DFT results

## orthorhombic TaOTe (Pmn2_1)
GGA-PBEsol results
density of electronic states g(E) within roughly 0.2 eV on either side of the Fermi level: 0.610 states/eV per atom

## ZnTe (P63/mmc)
GGA-PBEsol results
density of electronic states g(E) within roughly 0.2 eV on either side of the Fermi level: 0.289 states/eV per atom
mean carrier speed at the Fermi energy: 5.135 10⁵ m/s

## trigonal AuGaTe2 (P3m1), +2% equibiaxial strain in (0001)
RPBE results
density of electronic states g(E) within roughly 0.2 eV on either side of the Fermi level: 0.300 states/eV per atom

## body-centered cubic elemental sodium
GGA-PBE results
density of electronic states g(E) within roughly 0.2 eV on either side of the Fermi level: 0.457 states/eV per atom
mean carrier speed at the Fermi energy: 10.88 10⁵ m/s
polycrystalline shear modulus in the Voigt-Reuss-Hill approximation: 2.80 GPa
Young's modulus (Voigt–Reuss–Hill average): 7.49 GPa
single-crystal elastic constant C11: 8.69 GPa
single-crystal elastic constant C12: 7.19 GPa
experimental value: shear modulus = 2.53 GPa (bcc, 298 K), Young's modulus = 6.8 GPa (bcc), C11 = 7.59 GPa (bcc), C12 = 6.22 GPa (cubic, single crystal, 299 K)

## AlB2-type NbB2 (P6/mmm)
rSCAN results
density of electronic states g(E) within roughly 0.2 eV on either side of the Fermi level: 0.328 states/eV per atom
mean carrier speed at the Fermi energy: 8.523 10⁵ m/s

## MnFeCo3Ni3 (P-4m2), -1% biaxial strain in the (001) plane
GGA-PBEsol results
density of electronic states g(E) within roughly 0.2 eV on either side of the Fermi level: 1.184 states/eV per atom
degree of spin polarisation around EF: -3.92 %
largest on-site spin moment: 2.730 μB
ΔE vs. the undeformed cell: 1.790 meV atom⁻¹
mean in-plane stress (negative in compression): -2.640 GPa

## B11 TiCu
PBEsol+SOC results
density of electronic states g(E) within roughly 0.2 eV on either side of the Fermi level: 0.618 states/eV per atom

## rhombohedral PbSi3 (R3m)
WC results
density of electronic states g(E) within roughly 0.2 eV on either side of the Fermi level: 0.115 states/eV per atom

## trigonal niobium(IV) sulfide (NbS2) (P-3m1), biaxially strained by +3% in the (0001) plane, cell otherwise fixed
optB88-vdW results
density of electronic states g(E) within roughly 0.2 eV on either side of the Fermi level: 0.744 states/eV per atom
mean carrier speed at the Fermi energy: 3.767 10⁵ m/s
ΔE vs. the undeformed cell: 20.77 meV atom⁻¹
mean in-plane stress (negative in compression): 5.115 GPa

## tetragonal SrMnPb2 (I4/mmm)
SCAN results
remark: not the ground state
density of electronic states g(E) within roughly 0.2 eV on either side of the Fermi level: 0.502 states/eV per atom
degree of spin polarisation around EF: 15.82 %
largest on-site spin moment: 4.122 μB

## tetragonal FeRu (P4/mmm), uniaxially strained by -0.5% along [100]
PW91+SOC results
remark: doubtful
density of electronic states g(E) within roughly 0.2 eV on either side of the Fermi level: 1.341 states/eV per atom
mean carrier speed at the Fermi energy: 4.426 10⁵ m/s

## tetragonal Na2Al2SiPb (P4mm)
LDA results
remark: doubtful
density of electronic states g(E) within roughly 0.2 eV on either side of the Fermi level: 0.199 states/eV per atom

## orthorhombic ordered Sn0.1Ge0.9 (Imm2), at p = 2 GPa
GFN1-xTB (tight binding) results
density of electronic states g(E) within roughly 0.2 eV on either side of the Fermi level: 0.033 states/eV per atom

## orthorhombic Hf2NbCN2 (Imm2)
WC results
density of electronic states g(E) within roughly 0.2 eV on either side of the Fermi level: 0.309 states/eV per atom

## rhombohedral ZrTi2MoN4 (R3m)
LDA results
density of electronic states g(E) within roughly 0.2 eV on either side of the Fermi level: 0.465 states/eV per atom

## B2 YZn, -1% equibiaxial strain in (111)
LDA results
density of electronic states g(E) within roughly 0.2 eV on either side of the Fermi level: 1.175 states/eV per atom
mean carrier speed at the Fermi energy: 2.730 10⁵ m/s
ΔE vs. the undeformed cell: 1.732 meV atom⁻¹
mean in-plane stress (negative in compression): -1.464 GPa

## trigonal PdPtTe2 (P-3m1), at p = 2 GPa
r²SCAN results
density of electronic states g(E) within roughly 0.2 eV on either side of the Fermi level: 0.479 states/eV per atom

## monoclinic Mo2CoS4 (C2/m), -1.5% equibiaxial strain in (010)
GFN1-xTB (tight binding) results
density of electronic states g(E) within roughly 0.2 eV on either side of the Fermi level: 0.750 states/eV per atom
ΔE vs. the undeformed cell: 4.921 meV atom⁻¹
mean in-plane stress (negative in compression): -3.297 GPa

## cubic La3Mg (Pm-3m)
r²SCAN results
remark: doubtful
density of electronic states g(E) within roughly 0.2 eV on either side of the Fermi level: 1.182 states/eV per atom

## Ta2PdS6, sheet
r²SCAN results
density of electronic states g(E) within roughly 0.2 eV on either side of the Fermi level: 0.138 states/eV per atom

## ThCr2Si2-type SrCo2P2
GGA-PBE results
density of electronic states g(E) within roughly 0.2 eV on either side of the Fermi level: 0.654 states/eV per atom
degree of spin polarisation around EF: 29.75 %
largest on-site spin moment: 0.399 μB
isotropically averaged Drude plasma energy: 4.104 eV
Drude plasma frequency for light polarized in the basal plane: 4.549 eV
bare c-axis plasma frequency ωp,c: 3.024 eV

## Hf2TiRuN4 (Pmmm)
LDA results
density of electronic states g(E) within roughly 0.2 eV on either side of the Fermi level: 0.483 states/eV per atom

## rhombohedral ordered NiGe0.25Si0.75 (R3), biaxially strained by +2.4% in the (0001) plane, cell otherwise fixed
r²SCAN results
density of electronic states g(E) within roughly 0.2 eV on either side of the Fermi level: 0.346 states/eV per atom
ΔE vs. the undeformed cell: 15.90 meV atom⁻¹
mean in-plane stress (negative in compression): 8.615 GPa

## orthorhombic CoAgCu (Imm2)
GGA-PBEsol results
remark: doubtful: the average over energy may be far from the value at the Fermi level itself, and can even change the other way
density of electronic states g(E) within roughly 0.2 eV on either side of the Fermi level: 1.379 states/eV per atom

## cubic Hf4CN3 (Pm-3m), biaxially strained by +1% in the (001) plane, cell otherwise fixed
r2SCAN+rVV10 results
density of electronic states g(E) within roughly 0.2 eV on either side of the Fermi level: 0.263 states/eV per atom

## FeGaO2Cl2, two-dimensional crystal, in the unit cell of FeAlO2Cl2
GGA-PBEsol results
density of electronic states g(E) within roughly 0.2 eV on either side of the Fermi level: 0.547 states/eV per atom
degree of spin polarisation around EF: -38.41 %
largest on-site spin moment: 3.347 μB

## BiSbAs2Cl2 (P-6m2)
rev-vdW-DF2 results
density of electronic states g(E) within roughly 0.2 eV on either side of the Fermi level: 0.530 states/eV per atom

## monoclinic PbSi3C (C2/m), at p = 2 GPa
LDA results
density of electronic states g(E) within roughly 0.2 eV on either side of the Fermi level: 0.219 states/eV per atom

## orthorhombic PdNiSi2 (Pmc2_1), -2.4% axial strain along [100] at fixed cross-section
GGA-PBE results
density of electronic states g(E) within roughly 0.2 eV on either side of the Fermi level: 0.280 states/eV per atom

## tetragonal AgInV2O6 (P4/mmm)
GGA-PBEsol results
density of electronic states g(E) within roughly 0.2 eV on either side of the Fermi level: 0.389 states/eV per atom
degree of spin polarisation around EF: -4.72 %

## Hf2CO (R-3m)
GGA-PBEsol results
density of electronic states g(E) within roughly 0.2 eV on either side of the Fermi level: 0.261 states/eV per atom
mean carrier speed at the Fermi energy: 7.283 10⁵ m/s

## hcp lanthanum metal (P6_3/mmc)
PBEsol+SOC results
density of electronic states g(E) within roughly 0.2 eV on either side of the Fermi level: 1.793 states/eV per atom
mean carrier speed at the Fermi energy: 3.336 10⁵ m/s